formula  space group  case  theory  elastic Debye temperature θ<sub>D</sub> [K]
Zn<sub>2</sub>CaO<sub>3</sub>  Immm, no. 71  -  HSE06 hybrid DFT  479.4
Mg<sub>4</sub>Rb<sub>2</sub>Cs<sub>2</sub>Sb<sub>3</sub>As  I4mm, no. 107  constrained to the Cs<sub>2</sub>K<sub>2</sub>Mg<sub>4</sub>Sb<sub>3</sub>As lattice  DFT (PBEsol)  186.8
Pb<sub>2</sub>SrTe<sub>3</sub>  P-3m1, no. 164  -  HSE06 hybrid DFT  185.8
Rb2CaCl2Br2  I4/mmm  -  DFT (PBEsol)  173.7